DFT results

Crystal & System & Functional & Remark & Result \\
\hline
Ti$_{3}$AlC(001)/m-HfO$_{2}$(001)/Ti$_{3}$AlC(001) MIM structure & O atom (bonded to 3 Hf at 2.01 to 2.22 Å; 2.5 Å from the defect's centre; 4.9 Å into the monoclinic HfO2(001) from the electrode's outer plane) at F on O's site (2.7 Å into the monoclinic HfO2(001) from the electrode's outer plane) in a stack & PBEsol ΔSCF on r2SCAN geometries & atoms' shifts narrowly missed their lab check; one small model of the interface; atoms move off their sites; the stack's own moments are left out; the shift's zero is unsure by a few tenths of an eV & O 1s core-level shift relative to the mean binding energy 3 to 5.5 Å from the metal in defect-free monoclinic HfO$_{2}$(001) -0.38 eV; initial-state binding-energy shift ΔE$_{init}$ of O 1s w.r.t. the site average in pristine m-HfO$_{2}$(001) at a distance of 3 to 5.5 Å from the metal -0.44 eV; total minus initial-state O 1s binding-energy shift, both referenced to the average 3–5.5 Å from the metal in monoclinic HfO$_{2}$(001) without the defect 0.06 eV \\
cyclo[CH(SiH$_{3}$)CHCHCHCH] on Mo/Si-terminated (110)-oriented tetragonal MoSi$_{2}$ & - & r2SCAN+rVV10//rev-vdW-DF2 & the same calculation in rev-vdW-DF2 missed its lab check; some starts fell apart, so it may be short-lived & E$_{ads}$ (negative if bound) -2.60 eV; energy of formation from SiH$_{4}$(g), CH$_{4}$(g) and H$_{2}$(g) 4.16 eV \\